First-principles data

Crystal & System & Method & Remark & C_Q (e²qQ/h) of ¹⁷O [MHz] \\
\hline
amorphous 2:3:1 indium-gallium-zinc oxide & O atom (bonded to 1 In and 2 Ga; 3.81 Å from the defect) at interstitial H (charge +1; as a hydroxyl; nearest metals Ga at 2.3 Å, Zn at 2.5 Å, In at 2.6 Å, Ga at 3.0 Å and In at 3.2 Å) & HSE06 on r2SCAN geometries & such values missed their lab check; a learned potential made the glass & 5.65 \\